Formula  Space group  System  Method  Remark  Result
step in which adsorbed CH3CH(CH3)NC(CH3)(O)NCH(CH3)CH3 and adsorbed O react to give adsorbed CH3CH(CH3)NC(CH3)(O)NC(CH3)CH3 and adsorbed OH on Co(0001)  -  -  r2SCAN+rVV10//rev-vdW-DF2  not checked against measurements  ΔE_rxn (species adsorbed separately) 0.07 eV
elementary step CCCC* → CCC* + C* on CoSi(100) with mixed Co/Si termination  -  -  rev-vdW-DF2  the surface itself rearranges  stretched C–C distance of the dissociating bond in the transition state 2.05 Å; imaginary frequency of the transition state (magnitude, rigid slab) 111 cm-1; net adsorbate charge at the transition state from Bader analysis -3.50 e; ΔE_ZPE‡ for the forward reaction -0.05 eV
wurtzite beryllium monoxide  P63mc  substitutional N on the O site, neutral, 1 unpaired electron, averaged over directions  PBEsol (partly with r2SCAN force constants) + T-matrix and Boltzmann transport  the same calculation in r2SCAN missed its lab check; leaves out scattering by the defect's spin or reorientation  concentration of defects at which the phonon thermal conductivity at 300 K falls by 10% 6.8e+18 cm⁻³; concentration of defects at which the phonon thermal conductivity at 300 K falls by 50% 1.1e+20 cm⁻³
wurtzite GaN with 16.7% Be and 16.7% Ti on the cation sublattice  -  stress-free, one quasi-random Ga32Be8Ti8N48 cell  GGA-PBEsol  not checked against measurements  static relative permittivity εr normal to c at constant strain 12.08; ε∥(0) for E ∥ c at fixed strain 14.79
diamond cubic Si  Fd-3m  S on Si's site next to interstitial Ni, net spin 1 μB at charge +1 and 0 μB at charge 0, in a metastable form at charge +1  HSE  it has rearranged away from the named sites; such values missed their lab check  PL band width W(0 K) for electron capture by the +1 state 0.13 eV; 0 K emission peak width (FWHM) for capture of a VBM hole by the 0 charge state 0.13 eV
Al interstitial in a-Na2Si2O5  -  charge 0, mean over cells  HSE06 on r2SCAN geometries  not checked against measurements; a learned potential made the glass; charge or spin leaves the guest in some cells; a saddle is unconfirmed; a lower path may be missing  barrier to diffuse 10 Å from its lowest-energy site 4.01 eV
perovskite SrZrO3  -  (110) film at +2% biaxial strain, space group Pnma  GGA-PBEsol  not checked against measurements  strain energy with respect to the stress-free structure 38.6 meV per formula unit; ⟨σ∥⟩ (tension positive) 4.7 GPa
elemental ruthenium  P63/mmc  in biaxial tension in (0001), equal strains in the plane, free along its normal  GGA-PBEsol  -  mean in-plane true stress σ∥ (biaxial ε = 12%) 38.3 GPa; mean in-plane true stress σ∥ (biaxial ε = 13%) 38.4 GPa; mean in-plane true stress σ∥ (biaxial ε = 14%) 38.3 GPa; mean in-plane true stress σ∥ (biaxial ε = 15%) 37.6 GPa; mean in-plane true stress σ∥ (biaxial ε = 16%) 35.9 GPa
gas-phase reaction Rh(allyl)3 + NH3 → Rh(allyl)2(NH2) + propene  -  -  transition-state theory on CCSD(T)//PBE0-D3(BJ)  not checked against measurements; the barrier from the reactants' complex may be much higher  log10(k_obs/s⁻¹) under pseudo-first-order conditions, 100 Pa co-reactant, 200 °C -14.0; log10(k_obs/s⁻¹) under pseudo-first-order conditions, 100 Pa co-reactant, 300 °C -11.1; log10(k_obs/s⁻¹) under pseudo-first-order conditions, 100 Pa co-reactant, 400 °C -9.0
InMe3 adsorbed on fluorinated rutile SnO2(110), with 4.7 terminal F and 4.7 bridging F per nm²  -  coverage 0.78 per nm², reacted: split into InC2H6 (on F) and CH3 (on F), 1 In-C bond opened  r2SCAN+rVV10  electrons probably enter the slab's conduction band, so it's sensitive to the cell and method  nonlocal dispersion contribution to the adsorption energy -0.37 eV
gas-phase reaction Pb(NMe2)4 → Pb(NMe2)3 + NMe2  -  -  a collision-limit estimate on PBE0-D3(BJ)  not checked against measurements; at the collision or kT/h limit  log₁₀ of the upper-bound high-pressure-limit rate coefficient in s⁻¹ at 300 °C 13.1; log₁₀ of the upper-bound high-pressure-limit rate coefficient in s⁻¹ at 400 °C 13.1
dissociation of adsorbed HCHO into adsorbed HCO and H on W(110)  -  -  r2SCAN+rVV10//rev-vdW-DF2  the same calculation in rev-vdW-DF2 missed its lab check  transition-state energy relative to the adsorbed reactant 0.34 eV; saddle-point energy with respect to the gaseous reactant -2.51 eV
Hf0.5Zr0.5O2-on-SiO2 dielectric stack on the (001) surface of silicon  -  O atom (bonded to 2 Si at 1.65 to 1.66 Å with an angle of 145°; 1.7 Å from the defect's centre; 0.1 Å into the Si from the Si/SiO2 interface at the channel's upper face) at a Si dangling bond (backed by two Si and one O) (charge 0; spin moment 1 μB; 0.6 Å into the Si from the Si/SiO2 interface at the channel's upper face) in a stack  HSE06 ΔSCF  atoms' shifts narrowly missed their lab check; one small model of the interface; the mean of any spin-split line  ΔEB(O 1s) relative to the same atom in the defect-free system -0.12 eV
vacant O site in amorphous In–Ga oxide (In:Ga = 1:1)  -  mean over 3 sites with 3 Ga around the O site  HSE  a learned potential made the glass; probably too shallow; leaves out levels buried in the valence band; some of its traps are shallow in r2SCAN, and may ionise in a larger cell  position of the filled Kohn-Sham defect state relative to the CBM, q = 0 -1.64 eV
gallium mononitride  P63mc  magnesium interstitial at an a-type edge dislocation threading along [0001], Burgers vector 1/3⟨11-20⟩, line along [0001], glide plane (1-100), core structure: 8 ring, one defect per 10.4 Å of line  r²SCAN  not checked against measurements  core-site defect level (+2/0) above bulk Ev 0.98 eV; core-site defect level (0/-1) above bulk Ev 1.68 eV; core-site defect level (-1/-2) above bulk Ev 1.81 eV
isolated neutral Fe–Nb atom pair  -  lowest electronic state found, spin-unrestricted  scalar-relativistic r2SCAN  spin-contaminated, so the true ground state's may differ  difference between the numbers of majority- and minority-spin electrons at 1.1 Å 1; difference between the numbers of majority- and minority-spin electrons at 1.2 Å 1; difference between the numbers of majority- and minority-spin electrons at 1.4 Å 1; difference between the numbers of majority- and minority-spin electrons at 1.5 Å 1; difference between the numbers of majority- and minority-spin electrons at 1.8 Å 1
periclase (magnesium monoxide)  -  substitutional P on the O site, charge 0, spin 1/2, about D3d symmetry, nucleus: P with 6 Mg at 2.31 Å, part of the defect and with the most spin  r2SCAN on HSE06 geometries  -  Voronoi spin population of the atom 0.583 electrons
amorphous Al2O3 with 7.2 OH per nm²  -  reaction Mo(MeCp)(CO)2(NO) → Mo(MeCp)(CO)(NO)* + CO (Mo(MeCp)(CO)2(NO) = dicarbonyl(methylcyclopentadienyl)(nitrosyl)molybdenum) at a full inhibitor layer of bis(dimethylamino)dimethylsilane (bound by SiMe2(NMe2)2 + H* → SiC4H12N* + C2H7N; 1.8 per nm²), 1.11 nm² cell, gas at 10 Pa  transition-state theory on HSE06-D3(BJ)//r2SCAN+rVV10  not checked against measurements; an unconfirmed saddle; one patch of a glass that a learned potential made; the slab has a lower form; with estimated vibrations  log10 of net reaction events per site per second at 150 °C, disregarding competing reactions -20.4; log10 of net reaction events per site per second at 250 °C, disregarding competing reactions -17.0; log10 of net reaction events per site per second at 350 °C, disregarding competing reactions -14.7
amorphous In-Ga-Zn oxide (In:Ga:Zn = 3:1:2)  -  Zn atom (bonded to 4 O at 1.92 to 2.05 Å), defect-free, quenched sample 6  LAK on r2SCAN geometries  such values missed their lab check; a learned potential made the glass  ⁶⁷Zn NMR quadrupolar coupling parameter C_Q -18.0 MHz
gas-phase reaction AlH2(N(CH3)2) → AlH3 + CH3NCH2  -  -  transition-state theory on ωB97M(2)//PBE0-D3(BJ) with Lindemann falloff  the same calculation in ωB97M-V missed its lab check on main-group rates; the saddle lies below the separated products  log10 k (s⁻¹) at 300 °C in 100 Pa N2 -1.7
the intermediate in the aqueous cleavage of the Si-O bond of SiF3-OSO2OH (a cluster model of SiO2 in sulfuric acid) by HF with H3O⁺  -  3 further explicit waters, etchant at 1 mol/L, its parts already together, associative path; at this point: adduct  B3LYP-D4/C-PCM  -  Si–O distance to the leaving group 1.697 Å
boron occupying interstitial sites at the (011) twin boundary of MnP-structured NiSi  -  3.01 solute atoms per nm²  r2SCAN + Landauer transport  this method missed its lab check on pure metals' clean boundaries; may not be converged  excess specific resistance relative to the clean boundary 0.54 fΩ m²; area-normalized resistance 2.38 fΩ m²; mean electron reflectance 57.3 %; Landauer G/A 0.2407 ×10¹⁵ S/m²
OsOCl3⁺ formation from gas-phase OsOCl4 (e⁻ + OsOCl4 → OsOCl3⁺ + Cl + 2e⁻)  -  -  PBE0-D3(BJ)//ωB97X-D3(BJ)  not checked against measurements  thermodynamic threshold (T = 0 K) 11.49 eV
benzotriazole adsorbed on TiN(111), with a full layer of O in the places of the next N, and H on one O in three  -  coverage 1.08 per nm², intact  r2SCAN+rVV10  an idealized termination  shortest H···O hydrogen-bond distance (adsorbate N-H donor) 1.78 Å; maximum change in N–H bond length upon adsorption 0.024 Å